formula & symmetry & system & functional & remark & result \\
\hline
clean RuAl(110) surface & - & ordered monolayer of the phosphonic acid C6H6F9O3P (R-PO(OH)2 → RPO3H* + ½ H2, R = 1H,1H,2H,2H-perfluorohexyl), 3.19 molecules per nm², 2 per cell & BEEF-vdW on rev-vdW-DF2 geometries & not checked against measurements; r2SCAN+rVV10's magnetism here may be an artefact & per-molecule reaction energy ΔE_r (from the uncoated surface and gaseous reactant, ΔE_r < 0 favorable) -2.04 eV; work function Φ of the uncoated substrate 4.91 eV \\
W & Pm-3n & Ag migration by the vacancy mechanism, on W's site, paired with a vacancy of W & r²SCAN & this method missed its lab check on differences between solutes & intrinsic diffusion activation energy (equilibrium vacancies) 6.52 eV; Q at fixed vacancy concentration 2.76 eV \\
hexagonal vanadium disilicide & P6_222 & unsupported 1.13-nm-thick nanosheet with (10-10) faces, made, 17 atomic layers, both faces Si-terminated and cut 0.64 Å above the next Si layer, 300 K, current along [0001] & PBEsol on rescaled r²SCAN geometries & not checked against measurements; functionals differ widely on its moments & ballistic electrical conductance per unit width with a rigid -0.2 eV shift of the Fermi level 4.67 G₀/nm; ballistic electrical conductance per unit width with a rigid -0.1 eV shift of the Fermi level 4.36 G₀/nm; ballistic electrical conductance per unit width with a rigid +0.1 eV shift of the Fermi level 4.14 G₀/nm; ballistic electrical conductance per unit width with a rigid +0.2 eV shift of the Fermi level 3.94 G₀/nm \\
gaseous SiH2(NEtMe) & - & name: (ethylmethylamido)dihydridosilicon & binary-encounter-Bethe (BEB) theory on G0W0 levels//ωB97X-D3(BJ) & not checked against measurements & total electron impact ionisation cross-section at 50 eV 15.1 Å²; total electron impact ionisation cross-section at 70 eV 15.7 Å²; total electron impact ionisation cross-section at 100 eV 15.0 Å²; total electron impact ionisation cross-section at 200 eV 11.6 Å²; total electron impact ionisation cross-section at 500 eV 6.70 Å²; total electron impact ionisation cross-section at 1000 eV 4.02 Å² \\